First-principles data

gaseous BH(NMe3), name: hydrido(trimethylamine)boron
functional: ωB97M-V//ωB97X-D3(BJ)
remark: a ground state's spin is unsure
B 2p character of the orbital vacated on vertical ionization: 54 %
B 2s character of the orbital vacated on vertical ionization: 31 %
H 1s character of the orbital vacated on vertical ionization: 5 %
hole-orbital weight outside the occupied free-atom shells (vertical ionization): 5 %
root-mean-square orbital radius r$_{rms}$ of the electron removed by vertical ionization: 1.5 Å

gaseous BCl(NMe2), name: chloro(dimethylamido)boron
functional: ωB97M-V//ωB97X-D3(BJ)
B 2p character of the orbital vacated on vertical ionization: 43 %
B 2s character of the orbital vacated on vertical ionization: 26 %
Cl 3p character of the orbital vacated on vertical ionization: 15 %
hole-orbital weight outside the occupied free-atom shells (vertical ionization): 8 %
root-mean-square orbital radius r$_{rms}$ of the electron removed by vertical ionization: 1.6 Å

gaseous B(PH3), name: (phosphine)boron
functional: ωB97M-V//ωB97X-D3(BJ)
remark: a ground state's spin is unsure
B 2p character of the orbital vacated on vertical ionization: 71 %
H 1s character of the orbital vacated on vertical ionization: 13 %
P 3p character of the orbital vacated on vertical ionization: 6 %
hole-orbital weight outside the occupied free-atom shells (vertical ionization): 10 %
root-mean-square orbital radius r$_{rms}$ of the electron removed by vertical ionization: 1.7 Å

gaseous BClBr, name: bromochloroboron
functional: ωB97M-V//ωB97X-D3(BJ)
B 2p character of the orbital vacated on vertical ionization: 32 %
B 2s character of the orbital vacated on vertical ionization: 28 %
Br 4p character of the orbital vacated on vertical ionization: 17 %
Cl 3p character of the orbital vacated on vertical ionization: 14 %
hole-orbital weight outside the occupied free-atom shells (vertical ionization): 10 %
root-mean-square orbital radius r$_{rms}$ of the electron removed by vertical ionization: 1.7 Å

gaseous BMe(NEt2), name: (diethylamido)(methyl)boron
functional: ωB97M-V//ωB97X-D3(BJ)
B 2p character of the orbital vacated on vertical ionization: 59 %
B 2s character of the orbital vacated on vertical ionization: 18 %
H 1s character of the orbital vacated on vertical ionization: 7 %
C 2p character of the orbital vacated on vertical ionization: 7 %
hole-orbital weight outside the occupied free-atom shells (vertical ionization): 6 %
root-mean-square orbital radius r$_{rms}$ of the electron removed by vertical ionization: 1.6 Å

gaseous B(OEt)2, name: diethoxoboron
functional: ωB97M-V//ωB97X-D3(BJ)
B 2p character of the orbital vacated on vertical ionization: 40 %
B 2s character of the orbital vacated on vertical ionization: 31 %
O 2p character of the orbital vacated on vertical ionization: 13 %
C 2p character of the orbital vacated on vertical ionization: 6 %
hole-orbital weight outside the occupied free-atom shells (vertical ionization): 6 %
root-mean-square orbital radius r$_{rms}$ of the electron removed by vertical ionization: 1.5 Å

gaseous BCl2(AsH3), name: (arsine)dichloroboron
functional: ωB97M-V//ωB97X-D3(BJ)
B 2p character of the orbital vacated on vertical ionization: 38 %
Cl 3p character of the orbital vacated on vertical ionization: 20 %
H 1s character of the orbital vacated on vertical ionization: 14 %
B 2s character of the orbital vacated on vertical ionization: 6 %
As 4p character of the orbital vacated on vertical ionization: 6 %
hole-orbital weight outside the occupied free-atom shells (vertical ionization): 14 %

gaseous BBrI, name: bromoiodoboron
functional: ωB97M-V//ωB97X-D3(BJ)
B 2p character of the orbital vacated on vertical ionization: 33 %
B 2s character of the orbital vacated on vertical ionization: 23 %
I 5p character of the orbital vacated on vertical ionization: 20 %
Br 4p character of the orbital vacated on vertical ionization: 15 %
hole-orbital weight outside the occupied free-atom shells (vertical ionization): 9 %
root-mean-square orbital radius r$_{rms}$ of the electron removed by vertical ionization: 1.9 Å

gaseous BMe2(OH2), name: aquadimethylboron
functional: ωB97M-V//ωB97X-D3(BJ)
B 2p character of the orbital vacated on vertical ionization: 58 %
H 1s character of the orbital vacated on vertical ionization: 14 %
B 2s character of the orbital vacated on vertical ionization: 11 %
hole-orbital weight outside the occupied free-atom shells (vertical ionization): 9 %
root-mean-square orbital radius r$_{rms}$ of the electron removed by vertical ionization: 1.7 Å

gaseous BHEt, name: ethylhydridoboron
functional: ωB97M-V//ωB97X-D3(BJ)
B 2p character of the orbital vacated on vertical ionization: 65 %
B 2s character of the orbital vacated on vertical ionization: 14 %
H 1s character of the orbital vacated on vertical ionization: 9 %
hole-orbital weight outside the occupied free-atom shells (vertical ionization): 7 %
root-mean-square orbital radius r$_{rms}$ of the electron removed by vertical ionization: 1.5 Å